DFT results

r2SCAN+rVV10//rev-vdW-DF2 run on the reaction CH3C(CH3)C(CH3)CH3* → CH3C(CH2)C(CH3)CH3* + H* on Ru/Si-terminated CsCl-type RuSi(110) (remark: not checked against measurements) finished: reaction energy with each species adsorbed separately = 0.22 eV
r2SCAN+rVV10//rev-vdW-DF2 run on the reaction Me-amd* → CH3CNCH3* + CH3N* on Ni/Si-terminated NiSi(111), Me-amd: N,N'-dimethylacetamidinate (remark: not checked against measurements) finished: reaction energy with each species adsorbed separately = -0.49 eV
RPBE//r2SCAN+rVV10 run on clean Si(001)-2×1, reaction Sb (adatom) + Si (top layer) → Sb (top layer) + Si (adatom) (an adatom's exchange into the top layer), 2.36 nm² cell (remark: not checked against measurements; a bare dimer is flat rather than buckled in some state) finished: reaction energy to the product, at the best site found = -0.10 eV
RPBE//rev-vdW-DF2 run on dissociation step *CHCHCCCHCHCC → *CCCHCHCC + *C2H2 on the (110) facet of IrAl terminated by both Al and Ir (remark: not checked against measurements) finished: reaction energy with each species adsorbed separately = 0.05 eV